Simulation summary

PET-OMAD-S (machine-learned potential) run on CaCdRuZn3 [R3m] (remark: doubtful: the cell and its end members may not have kept one structure) finished: energy of mixing from Ca2RuZn3 and Cd2RuZn3 in the R-3m structure = -77.15 meV/atom